DFT results

Ga3InTl4Se8 (P-42m, tetragonal) was studied in HSE06@PBE, where its calculated energy band gap equals 1.0 eV.

V_Ti[0] in a sheet of TiS3 (32-atom cell) was studied in PBEsol, where its calculated energy separation between the highest filled and lowest empty states equals 0.000 eV.

P_Si (site 1 of 4) in GeSi4C4Sn (Cm, monoclinic) (1 in 12) was studied in r2SCAN, where its energy of substitution equals 1.7 eV.

Within HSE06+D3(BJ), the (10-10) surface of hexagonal ZnSe (14.0 Å film) is found to have a calculated minimum direct band gap of 2.609 eV. Measurements on bulk ZnSe (wurtzite, P63mc) find a band gap of 2.8 eV (300 K, direct).

PtTiSi (Pnma, orthorhombic) was studied in PBEsol, where its cell volume per atom equals 15 A^3/atom.

Within PBE, the (100) surface of RhLaSi3 (I4mm, tetragonal) (6.4 Å film) is found to have a specific surface energy of 1.1 J m-2.

Within PET-OMat-S (machine-learned potential), the (001) surface of rutile-type SiO2 (16.2 Å film) is found to have a specific surface energy of 2.5 J m-2. Experiment gives SiO2 (amorphous) a mean surface energy of 0.27 J/m² (surface enthalpy).

A neutral W interstitial in NbWS4 (P-6m2) (24-atom cell) was studied in GFN1-xTB (tight binding), where its density of states within about 0.4 eV of the Fermi energy equals 0.423 states/eV per atom.